Simulation summary

optB86b-vdW gives Pb2GeSi2 (space group R-3m) (fixed Sn2GeSi2 cell) (remark: doubtful: a control may not isolate what it is meant to, or may not be quite as described) a D(E) averaged from about 0.2 eV below to about 0.2 eV above E_F of 0.275 states/eV per atom.